Calculated properties

Task: estimate the DFT-PBEsol result for Mn6NiBi2 (space group P-62m) (-3% biaxial strain in the (10-10) plane).
Answer: average volume per atom 15.8 A^3/atom

Task: estimate the hybrid DFT (HSE06) result for Ca2HfO4 (space group I4/mmm).
Answer: average volume per atom 14.1 A^3/atom

Q: What does DFT-PBEsol give for monoclinic Y6Cu6InGe2 (space group C2/m) (at 10 gigapascals)?
A: The average volume per atom is 17.7 A^3/atom.

Q: What does DFT (r2SCAN) give for Lu3CuGeS7 (space group P63) (at 10 GPa)?
A: The average volume per atom is 17.6 A^3/atom.

Task: estimate the hybrid DFT (HSE06) result for AgCuCdSiSe4 (space group I-4).
Answer: average volume per atom 24.2 A^3/atom

Q: What does DFT-PBEsol give for cubic CsKUBr6 (space group F-43m) ((111) plane strained biaxially by +1%)?
A: The average volume per atom is 36.3 A^3/atom.

Q: What does DFT-PBEsol give for orthorhombic Ru2Ni3Al3Si2 (space group Amm2) ((001) plane strained biaxially by +2%)?
A: The average volume per atom is 12.2 A^3/atom.

Task: estimate the HISS+SOC result for Cu9In2Ge (space group P4/mmm) (+1% biaxial strain in the (110) plane).
Answer: average volume per atom 13.8 A^3/atom

Task: estimate the DFT-PBEsol result for orthorhombic FePd2Se2 (space group Ibam) (-0.8% uniaxial strain parallel to [010]).
Answer: average volume per atom 15.2 A^3/atom

Q: What does r²SCAN+SOC give for Hf3ZrBi2As2 (space group P3m1)?
A: The average volume per atom is 22.5 A^3/atom.

Q: What does DFT-PBEsol give for trigonal cesium tellurite (Cs2TeO3) (space group P321)?
A: The average volume per atom is 25.9 A^3/atom.

Q: What does hybrid DFT (HSE06) give for cubic NaCdF3 (space group Pm-3m)?
A: The average volume per atom is 16.9 A^3/atom.